strontium platinum selenide Sr5PtSe4 (R-3m)
functional: r2SCANh
total magnetic moment per atom: 0.00 μB/atom